DFT results

- BaCl2 (P-62m), -1.5% uniaxial strain along [11-20]: LAK directionally averaged hole effective mass (harmonic mean) 1.264 m_e
- PbCl2 (P42/mnm), on the lattice of CaCl2: GLLB-SC directionally averaged hole effective mass (harmonic mean) 0.923 m_e
- SnGe2SiO8 (Imm2): DFT (LDA) directionally averaged hole effective mass (harmonic mean) 1.282 m_e
- ZrSi3C4 (P3m1): DFT-r2SCAN directionally averaged hole effective mass (harmonic mean) 2.073 m_e